Computed values

Calculations on a free-standing HfO2 slab (parent phase: monoclinic P21/c, orientation: (-111), cation layers: 6) (Hf-site Be doping in the second metal layer, 1 Be and 1 vacant O site per 44 Å² of film, uncapped) with LDA on r²SCAN+rVV10 geometries (remark: not checked against measurements) yield a solution energy (taking up wurtzite BeO and giving off monoclinic HfO2) of 3.008 eV per Be and a Δ(E_vac,near − E_vac,far) on doping (faces near to and far from the dopants) of -0.03 eV.